DFT results

## low-density amorphous InGaZnO4 (5.24 g/cm³), Zn atom (bonded to 4 O; 2.59 Å from the defect) at interstitial H (charge +1; as a hydroxyl; nearest metals In at 2.6 Å, Zn at 2.6 Å, Ga at 2.7 Å, In at 2.8 Å and Zn at 2.8 Å)
HSE06 on r²SCAN geometries results
remark: such values missed their lab check; a learned potential made the glass
quadrupole coupling C_Q of ⁶⁷Zn: 29.0 MHz